Relaxed structures from a DFT study of Ti on Al's site at the threading screw (c-type) dislocation in AlN (P63mc)

They can include metastable forms and reference structures, such as a clean host or a free molecule. Learned potentials proposed many of the starting structures, and made any amorphous part.

The defect in the dipole's cell (Al335N336Ti, charge -2, net moment 1 μB), relaxed in r2SCAN:
672
Lattice="17.0646 -18.8737 2.4891 20.2065 18.8737 -2.4891 0 0 9.9566" pbc="T T T"
N 26.64 11.694 -1.408
N 15.87 14.296 -1.353
N 17.387 11.653 -1.337
N 20.46 11.688 -1.201
N 23.55 11.697 -1.228
N 18.904 14.402 -1.086
Al 14.235 9.879 -1.035
N 21.999 14.404 -1.034
Al 26.666 9.888 -0.868
Al 15.807 7.215 -0.831
Al 25.116 7.195 -0.752
Al 17.357 9.874 -0.77
Al 15.802 12.532 -0.833
N 20.427 17.108 -0.765
Al 18.908 7.182 -0.653
Al 20.454 9.884 -0.654
Al 23.558 9.89 -0.688
Al 25.111 12.582 -0.665
Al 17.358 4.498 -0.564
Al 22.014 7.185 -0.627
Al 18.892 12.583 -0.619
Al 22 12.585 -0.564
Al 20.467 4.489 -0.478
Al 23.584 4.483 -0.539
Al 17.311 15.265 -0.491
Al 20.432 15.277 -0.368
N 34.366 1.817 -0.204
N 4.904 4.502 -0.095
Al 1.781 0.882 0.115
Al 4.881 0.882 0.108
N 7.972 4.605 0.102
Al 14.129 -0.919 0.199
Al 26.577 -0.949 0.213
Al 35.939 0.878 0.176
N 31.24 1.88 0.189
N 9.328 2.066 0.177
N 32.854 4.552 0.247
Al 7.928 0.927 0.262
Al 32.788 0.877 0.36
N 9.594 7.191 0.398
Al 15.778 -3.575 0.495
Al 25.096 -3.602 0.482
Al 6.442 3.593 0.492
N 11.152 9.87 0.529
N 29.774 -4.559 0.612
N 11.068 -4.488 0.61
Al 29.651 -1.493 0.648
N 11.155 4.49 0.589
Al 11.061 1.499 0.673
N 29.717 4.536 0.687
Al 12.671 -3.519 0.83
Al 7.974 6.343 0.809
N 12.71 7.189 0.753
Al 26.607 -6.361 0.863
Al 28.084 -3.8 0.878
Al 9.442 3.765 0.887
N 28.185 7.212 0.882
N 14.262 9.88 0.866
N 12.874 1.953 1.04
Al 31.328 3.584 0.953
N 26.631 9.889 1.032
N 7.974 -4.478 1.068
N 31.447 -1.983 1.066
N 14.285 4.544 1.092
N 26.609 4.514 1.1
N 15.822 7.198 1.07
N 25.08 7.199 1.145
N 17.371 9.881 1.128
N 15.828 12.565 1.058
Al 11.133 -6.274 1.19
N 9.552 -1.736 1.235
N 28.166 1.801 1.165
Al 11.118 6.296 1.163
N 18.909 7.172 1.247
N 20.454 9.891 1.247
N 23.541 9.9 1.213
N 25.088 12.601 1.237
Al 9.572 -8.978 1.33
Al 29.741 -6.315 1.25
N 17.354 4.465 1.336
Al 29.779 6.3 1.294
N 21.999 7.182 1.275
Al 12.675 8.992 1.305
N 18.91 12.603 1.28
N 21.997 12.604 1.335
N 4.894 -4.471 1.36
N 20.452 4.466 1.424
N 23.548 4.474 1.364
Al 14.227 11.689 1.449
N 17.346 15.314 1.399
Al 9.56 -3.617 1.526
N 6.417 -1.772 1.543
N 25.09 1.77 1.533
Al 28.204 3.634 1.538
Al 28.22 8.991 1.474
N 20.442 15.304 1.529
Al 8.012 -6.295 1.562
Al 31.333 -3.7 1.592
N 15.778 1.744 1.574
Al 12.707 3.676 1.557
Al 14.24 6.339 1.568
Al 26.661 6.304 1.634
Al 15.791 9.001 1.612
N 3.334 -1.767 1.689
N 34.347 -1.752 1.696
N 18.892 1.763 1.659
N 22.002 1.763 1.658
Al 25.104 8.986 1.72
Al 17.342 11.68 1.742
Al 26.648 11.657 1.675
Al 15.735 14.391 1.71
Al 17.342 6.291 1.806
Al 18.899 8.98 1.796
Al 22.003 8.985 1.833
Al 23.549 11.685 1.85
Al 6.458 -3.607 1.93
Al 15.781 3.604 1.909
Al 25.125 3.599 1.934
Al 20.454 6.284 1.905
Al 23.561 6.287 1.851
Al 20.442 11.686 1.875
N 17.311 -0.932 1.986
N 20.431 -0.929 1.964
N 23.524 -0.94 1.979
N 1.781 0.924 2.017
N 4.887 0.93 2.014
Al 29.485 0.889 1.999
Al 18.862 14.389 1.989
Al 21.986 14.381 2.043
Al 3.342 -3.599 2.092
N 14.104 -0.975 2.12
N 26.538 -0.951 2.07
N 7.936 0.942 2.127
N 35.932 0.929 2.071
Al 18.897 3.595 2.065
Al 22.013 3.592 2.072
Al 7.866 -0.883 2.24
Al 10.66 -0.713 2.211
Al 14.148 0.946 2.184
Al 26.609 0.883 2.18
N 18.879 -3.612 2.253
N 21.991 -3.619 2.258
N 29.463 -0.837 2.292
Al 17.331 0.909 2.329
Al 23.566 0.902 2.322
N 32.751 0.931 2.268
Al 20.404 17.073 2.301
N 18.858 -14.377 2.353
N 20.432 -6.298 2.433
N 15.76 -3.614 2.391
N 25.1 -3.635 2.388
Al 32.627 -1.013 2.392
Al 1.768 -0.911 2.402
Al 4.872 -0.911 2.354
Al 35.9 -0.916 2.416
Al 20.453 0.906 2.352
N 10.967 1.002 2.435
N 6.463 3.618 2.398
N 15.741 -14.368 2.457
N 17.314 -11.683 2.532
N 20.421 -11.682 2.494
N 18.874 -8.988 2.526
N 17.324 -6.294 2.495
N 23.545 -6.313 2.518
N 23.517 -11.655 2.607
N 15.772 -8.989 2.645
N 21.979 -8.984 2.551
N 14.21 -11.653 2.715
N 25.097 -9.008 2.725
N 14.214 -6.328 2.7
N 12.642 -3.673 2.735
N 28.187 -3.7 2.728
Al 15.753 -1.765 2.728
Al 18.883 -1.781 2.655
Al 21.991 -1.785 2.659
Al 3.331 1.778 2.696
N 9.547 3.692 2.747
N 8.02 6.319 2.709
N 26.647 -6.34 2.762
Al 25.068 -1.791 2.757
Al 34.359 1.746 2.848
Al 6.419 1.784 2.788
N 31.309 3.733 2.838
Al 17.303 -15.299 2.904
Al 20.407 -15.299 2.873
N 12.648 -8.974 2.901
Al 20.44 -4.478 2.902
Al 28.123 -1.825 2.944
Al 18.869 -12.6 3.049
N 11.084 -11.653 3.015
Al 17.338 -4.475 2.966
Al 23.544 -4.488 2.973
Al 4.895 4.482 2.98
Al 14.199 -15.3 3.086
Al 21.963 -12.59 3.088
Al 20.426 -9.889 3.112
Al 18.887 -7.183 3.072
Al 21.981 -7.179 3.089
N 11.086 -6.288 3.091
N 29.769 -6.312 3.147
Al 9.486 1.849 3.057
N 11.158 6.269 3.064
Al 15.768 -12.595 3.158
Al 17.333 -9.896 3.156
Al 23.514 -9.875 3.22
N 9.535 -8.973 3.229
Al 15.796 -7.196 3.202
Al 14.248 -4.529 3.182
Al 26.628 -4.517 3.238
Al 7.969 4.519 3.233
N 29.738 6.322 3.193
N 12.712 8.961 3.206
Al 14.234 -9.877 3.343
Al 25.076 -7.201 3.26
Al 12.729 -1.949 3.317
Al 32.896 4.555 3.303
N 14.274 11.661 3.348
Al 12.677 -12.563 3.408
N 9.42 -3.718 3.394
N 31.341 -3.647 3.426
Al 31.387 1.991 3.421
N 28.082 3.74 3.419
N 28.192 9.005 3.373
Al 26.633 -9.885 3.465
Al 12.682 -7.189 3.489
N 7.954 -6.321 3.463
N 12.676 3.523 3.455
N 14.254 6.266 3.463
N 26.611 6.338 3.535
Al 9.564 7.188 3.469
N 15.815 8.966 3.51
Al 11.124 -9.881 3.639
Al 28.19 -7.196 3.562
N 25.082 9 3.62
Al 11.128 9.885 3.608
N 17.379 11.665 3.638
N 26.634 11.68 3.575
N 15.857 14.366 3.609
Al 11.102 -4.503 3.677
Al 29.756 -4.481 3.709
N 29.658 1.416 3.706
Al 11.074 4.493 3.686
N 17.355 6.261 3.705
N 18.913 8.966 3.695
N 22.001 8.981 3.735
Al 9.566 -7.198 3.849
N 6.421 -3.573 3.839
N 10.96 -1.372 3.804
N 15.795 3.559 3.8
N 25.082 3.573 3.843
Al 29.755 4.509 3.759
N 20.453 6.266 3.804
N 23.54 6.276 3.753
Al 12.666 7.187 3.842
N 20.459 11.687 3.777
N 23.547 11.701 3.751
Al 14.231 9.883 3.943
N 18.914 14.394 3.892
N 22.006 14.405 3.944
N 3.33 -3.57 3.992
N 26.592 0.859 4.042
N 18.896 3.567 3.963
N 21.994 3.566 3.972
Al 28.218 7.207 3.953
N 7.891 -0.868 4.085
N 14.142 0.866 4.1
Al 14.208 4.487 4.147
Al 15.783 7.187 4.146
Al 26.661 9.881 4.114
Al 15.798 12.57 4.114
Al 7.96 -4.589 4.184
Al 9.28 -2.05 4.218
N 17.324 0.875 4.222
N 23.544 0.869 4.223
Al 28.011 2.028 4.194
Al 26.626 4.578 4.219
Al 25.096 7.215 4.23
Al 17.345 9.876 4.202
N 20.462 17.108 4.205
N 1.771 -0.879 4.3
N 4.865 -0.878 4.253
N 35.92 -0.872 4.306
N 32.713 -0.817 4.314
N 20.444 0.876 4.251
Al 12.49 1.773 4.263
Al 18.895 7.181 4.323
Al 20.448 9.884 4.324
Al 23.552 9.896 4.292
Al 25.112 12.584 4.313
Al 4.889 -4.5 4.438
Al 17.328 4.489 4.411
Al 23.559 4.491 4.442
Al 22.003 7.188 4.352
Al 18.894 12.579 4.358
Al 22 12.586 4.414
Al 20.45 4.489 4.5
Al 17.341 15.274 4.468
N 15.818 -1.821 4.623
N 18.908 -1.811 4.554
N 22.025 -1.814 4.56
N 3.36 1.806 4.596
Al 15.727 1.802 4.595
Al 25.12 1.789 4.648
Al 20.444 15.276 4.604
Al 6.416 -1.808 4.679
N 25.171 -1.819 4.661
Al 34.282 -1.776 4.703
N 6.5 1.804 4.689
Al 18.885 1.802 4.728
Al 22.01 1.798 4.737
N 34.413 1.834 4.747
N 17.303 -15.264 4.805
N 20.416 -15.265 4.774
N 20.453 -4.499 4.803
N 28.372 -1.887 4.815
Al 3.322 -1.806 4.771
Ti 30.626 -1.308 4.786
N 18.873 -12.58 4.949
N 17.342 -4.502 4.866
N 23.576 -4.508 4.876
N 9.681 1.85 4.914
N 4.926 4.493 4.883
N 14.187 -15.262 4.982
N 21.981 -12.575 4.99
N 20.435 -9.886 5.013
N 18.889 -7.193 4.972
N 22 -7.191 4.991
Al 20.469 -0.887 5.042
N 15.759 -12.573 5.059
N 17.33 -9.893 5.057
N 23.542 -9.882 5.119
N 15.794 -7.217 5.101
N 14.273 -4.604 5.078
N 26.702 -4.528 5.132
N 12.919 -2.066 5.148
Al 17.366 -0.882 5.057
Al 23.596 -0.887 5.064
Al 26.814 -0.931 5.136
Al 1.791 0.882 5.093
Al 4.914 0.879 5.096
Al 35.951 0.88 5.149
N 8.048 4.507 5.123
Al 17.281 -17.099 5.213
N 14.215 -9.861 5.241
N 25.114 -7.211 5.158
Al 14.319 -0.926 5.226
Al 8.111 0.921 5.191
N 32.895 4.632 5.201
N 12.66 -12.514 5.3
Al 18.906 -3.577 5.332
Al 22.014 -3.581 5.334
Al 32.877 0.916 5.348
N 31.515 2.111 5.257
Al 18.859 -14.399 5.43
N 26.667 -9.9 5.364
N 12.653 -7.19 5.391
N 9.607 7.18 5.367
Al 15.755 -14.401 5.535
N 11.094 -9.868 5.538
N 28.239 -7.217 5.46
Al 20.445 -6.276 5.512
Al 15.805 -3.591 5.457
Al 25.127 -3.584 5.474
Al 6.466 3.576 5.485
N 11.156 9.861 5.506
Al 17.327 -11.698 5.609
Al 20.421 -11.69 5.572
Al 18.886 -8.985 5.603
Al 21.98 -8.977 5.631
Al 17.35 -6.281 5.569
Al 23.549 -6.28 5.6
N 11.091 -4.488 5.576
N 29.838 -4.51 5.622
N 11.176 4.49 5.579
Al 23.51 -11.674 5.695
Al 15.801 -8.994 5.725
N 9.539 -7.185 5.749
Al 11.188 -1.494 5.652
Al 29.845 1.264 5.701
N 29.725 4.545 5.662
N 12.706 7.176 5.739
Al 14.238 -11.662 5.79
Al 25.085 -8.99 5.803
Al 14.274 -6.339 5.793
Al 26.654 -6.294 5.832
Al 28.239 -3.539 5.8
Al 9.573 3.524 5.807
Al 8.014 6.288 5.78
N 14.265 9.863 5.842
Al 12.806 -3.761 5.864
N 28.182 7.228 5.853
Al 12.681 -8.984 5.978
N 9.375 -1.95 6.029
N 28.05 1.922 6.016
Al 31.403 3.76 5.99
N 14.274 4.479 6.029
N 15.816 7.176 6.042
N 26.641 9.911 6.013
N 15.854 12.518 6.014
Al 11.124 -11.669 6.099
N 7.963 -4.542 6.089
N 26.621 4.544 6.119
N 25.082 7.212 6.129
N 17.376 9.86 6.101
Al 11.131 -6.291 6.155
Al 29.751 -6.28 6.223
N 12.694 1.74 6.196
Al 11.115 6.277 6.153
N 18.912 7.167 6.224
N 20.459 9.887 6.226
N 23.545 9.906 6.192
N 25.1 12.612 6.213
Al 9.574 -8.983 6.306
N 4.895 -4.465 6.338
N 17.355 4.468 6.314
N 23.555 4.469 6.343
Al 29.772 6.318 6.26
N 22.002 7.18 6.254
Al 12.678 8.979 6.284
N 18.919 12.59 6.26
N 22.006 12.603 6.314
N 20.458 4.465 6.402
Al 14.242 11.663 6.422
N 17.383 15.297 6.376
Al 9.541 -3.671 6.547
N 25.133 1.737 6.549
N 15.828 1.771 6.499
Al 12.686 3.62 6.488
Al 14.236 6.296 6.523
Al 28.225 9.005 6.453
N 20.465 15.301 6.504
Al 8.008 -6.334 6.564
Al 31.357 -3.608 6.557
N 34.472 -1.764 6.604
N 6.47 -1.743 6.575
N 31.468 -1.741 6.552
N 18.911 1.765 6.63
N 22.02 1.76 6.639
Al 28.217 3.641 6.574
Al 26.664 6.328 6.628
Al 15.792 8.981 6.585
N 3.357 -1.764 6.673
Al 25.11 9.001 6.701
Al 17.362 11.646 6.721
Al 26.671 11.691 6.653
Al 15.846 14.269 6.723
Al 17.344 6.289 6.784
Al 23.567 6.286 6.83
Al 18.905 8.972 6.774
Al 22.009 8.985 6.812
Al 23.561 11.691 6.828
Al 6.466 -3.602 6.909
N 20.465 -0.929 6.943
Al 15.788 3.607 6.886
Al 25.138 3.587 6.91
Al 20.459 6.282 6.883
Al 20.454 11.68 6.855
N 17.36 -0.931 6.963
N 23.589 -0.941 6.958
N 1.804 0.926 6.995
N 4.93 0.931 6.991
Al 18.904 3.596 7.039
Al 18.897 14.374 6.969
Al 22.006 14.38 7.021
N 17.303 -17.064 7.114
Al 3.35 -3.597 7.073
N 26.806 -1.013 7.055
N 14.314 -0.94 7.09
Al 26.772 0.908 7.149
N 35.961 0.933 7.057
N 8.138 0.975 7.112
Al 22.021 3.59 7.052
N 18.897 -3.612 7.232
N 22.01 -3.62 7.234
Al 8.101 -0.944 7.179
Al 11.574 0.731 7.174
Al 14.373 0.887 7.199
N 32.869 0.966 7.234
N 18.868 -14.378 7.331
Al 4.916 -0.909 7.335
Al 33.013 -0.877 7.329
Al 30.262 -0.479 7.28
Al 17.37 0.91 7.302
Al 20.472 0.906 7.33
Al 23.594 0.9 7.308
Al 20.455 17.064 7.292
N 15.754 -14.36 7.435
N 20.442 -6.3 7.412
N 15.784 -3.617 7.363
N 25.129 -3.637 7.368
N 11.289 -0.986 7.403
Al 1.798 -0.91 7.379
Al 35.976 -0.914 7.395
N 6.484 3.613 7.381
N 17.322 -11.68 7.51
N 20.431 -11.687 7.474
N 18.881 -8.99 7.504
N 21.989 -8.993 7.53
N 17.335 -6.297 7.47
N 23.555 -6.311 7.499
N 23.541 -11.686 7.591
N 15.78 -8.98 7.624
Al 18.914 -1.781 7.636
Al 22.027 -1.786 7.632
N 14.226 -11.627 7.689
N 25.103 -9.015 7.7
N 26.664 -6.354 7.721
N 14.23 -6.314 7.693
N 12.7 -3.686 7.724
N 28.248 -3.705 7.704
Al 15.827 -1.782 7.748
Al 25.163 -1.781 7.691
Al 3.356 1.779 7.67
Al 6.489 1.765 7.724
N 9.602 3.674 7.713
N 8.031 6.326 7.672
N 29.759 1.204 7.803
Al 17.31 -15.298 7.881
Al 20.42 -15.3 7.851
N 12.651 -8.963 7.879
Al 17.353 -4.48 7.941
Al 20.454 -4.479 7.88
Al 34.406 1.789 7.852
N 31.335 3.749 7.865
N 9.597 8.967 7.853
Al 14.205 -15.282 8.048
Al 18.875 -12.6 8.027
N 11.09 -11.637 8
Al 23.56 -4.483 7.956
Al 12.76 -1.84 8.026
Al 4.906 4.474 7.961
Al 15.775 -12.587 8.134
Al 21.974 -12.6 8.069
Al 17.338 -9.893 8.136
Al 20.432 -9.892 8.091
Al 18.894 -7.184 8.05
Al 21.99 -7.184 8.068
N 11.091 -6.262 8.057
N 29.785 -6.337 8.121
N 11.161 6.287 8.056
Al 23.526 -9.893 8.196
N 9.538 -8.953 8.207
Al 15.807 -7.19 8.189
Al 25.086 -7.207 8.23
Al 14.278 -4.512 8.209
Al 26.65 -4.539 8.177
Al 7.996 4.53 8.162
N 29.737 6.324 8.16
N 12.714 8.968 8.183
Al 14.242 -9.86 8.323
Al 28.208 -1.963 8.261
Al 31.33 1.926 8.266
Al 9.511 1.952 8.3
Al 32.919 4.552 8.316
N 14.274 11.651 8.323
Al 12.702 -12.517 8.392
Al 26.636 -9.899 8.44
N 31.447 -3.775 8.435
N 9.571 -3.516 8.446
N 12.826 3.719 8.358
N 14.294 6.319 8.424
N 28.193 9.002 8.352
Al 12.686 -7.177 8.462
Al 28.194 -7.209 8.539
N 7.994 -6.262 8.459
N 28.192 3.591 8.471
N 26.641 6.3 8.522
Al 9.565 7.187 8.452
N 15.827 8.98 8.486
Al 11.125 -9.865 8.619
Al 11.144 4.503 8.645
N 25.093 8.992 8.599
Al 11.124 9.872 8.587
Al 11.174 -4.484 8.673
Al 29.78 -4.539 8.684
N 17.369 6.269 8.686
N 23.552 6.269 8.729
N 18.922 8.964 8.675
N 22.006 8.979 8.713
Al 9.583 -7.178 8.839
N 6.452 -3.558 8.8
N 29.9 -1.341 8.79
N 11.281 1.379 8.777
N 15.825 3.572 8.796
N 25.104 3.559 8.804
Al 29.789 4.529 8.753
N 20.463 6.265 8.783
Al 12.682 7.198 8.809
N 18.916 3.568 8.939
Al 28.226 7.203 8.941
N 3.352 -3.57 8.972
N 14.349 0.87 9.046
N 22.011 3.566 8.951
Al 8.04 -4.483 9.142
N 8.105 -0.864 9.096
N 26.735 0.836 9.057
Al 14.286 4.59 9.145
Al 31.563 -2.052 9.186
N 4.923 -0.876 9.229
N 32.98 -0.855 9.173
N 17.376 0.876 9.202
N 20.467 0.876 9.229
N 23.578 0.868 9.202
Al 28.434 1.769 9.155
Al 12.962 2.052 9.184
Al 26.683 4.5 9.171
Al 9.756 -1.771 9.263
N 1.806 -0.88 9.279
N 35.986 -0.882 9.298
Al 4.92 -4.489 9.414
N 18.875 -1.809 9.537
N 21.985 -1.819 9.53
Al 6.521 -1.801 9.596
N 15.738 -1.805 9.649
N 25.06 -1.845 9.581
N 3.338 1.809 9.569
N 6.427 1.821 9.62
Al 15.827 1.808 9.634
Al 25.195 1.786 9.584
Al 3.365 -1.805 9.743
Al 18.919 1.805 9.714
Al 22.037 1.798 9.712
N 17.314 -15.259 9.782
N 20.428 -15.264 9.751
N 17.314 -4.494 9.844
N 20.434 -4.5 9.781
Al 34.419 -1.811 9.754
N 18.874 -12.577 9.928
N 23.545 -4.519 9.855
N 12.557 -1.849 9.884
N 14.203 -15.241 9.954
N 15.763 -12.563 10.036
N 21.983 -12.582 9.969
N 17.323 -9.882 10.036
N 20.43 -9.887 9.991
N 18.877 -7.189 9.952
N 21.986 -7.197 9.967
Al 17.326 -0.88 10.047
Al 20.443 -0.887 10.02
Al 23.54 -0.892 10.03
N 23.533 -9.893 10.093
N 15.769 -7.187 10.086
N 25.084 -7.248 10.129
N 26.6 -4.651 10.07
N 14.194 -4.505 10.1
N 27.933 -2.136 10.084
Al 17.305 -17.093 10.192
N 14.212 -9.855 10.221
N 12.667 -12.515 10.29
Al 18.887 -3.576 10.309
Al 21.993 -3.582 10.313
Al 18.868 -14.397 10.408
N 12.639 -7.179 10.361
N 28.22 -7.237 10.442
Al 15.768 -14.388 10.51
Al 20.422 -11.692 10.55
N 11.092 -9.862 10.517
Al 20.435 -6.276 10.489
Al 17.328 -11.689 10.588
Al 18.882 -8.982 10.582
Al 21.975 -8.981 10.606
Al 17.337 -6.273 10.552
Al 23.535 -6.29 10.573
Al 23.513 -11.68 10.664
Al 15.79 -8.976 10.704
N 9.541 -7.176 10.736
Al 14.242 -11.656 10.775
Al 25.071 -9.01 10.78
Al 14.233 -6.285 10.765
Al 12.678 -8.972 10.957
Al 11.125 -11.665 11.073
N 17.29 -17.063 12.092
